At the r2SCAN on HSE06 geometries level, Pd on Ga's site in wurtzite GaN [P63mc] (charge +1, spin 1, about C3v symmetry, nucleus: Pd with 4 N at 1.97 to 2.06 Å, part of the defect and with the most spin) (remark: transition-metal guests' couplings missed their lab check; the orbital term is left out, and may be large) shows an axial ¹⁰⁵Pd hyperfine coupling b (A∥ = a + 2b) of 18.1 MHz.

According to r2SCAN on HSE06 geometries, palladium substituting for aluminum in α-Al$_2$O$_3$ (charge -1, spin 1, about C3 symmetry, nucleus: Pd with 6 O at 2.07 to 2.18 Å, part of the defect and with the most spin) (remark: transition-metal guests' couplings missed their lab check; the orbital term is left out, and may be large) has an axial ¹⁰⁵Pd hyperfine coupling b (A∥ = a + 2b) of 2.11 MHz.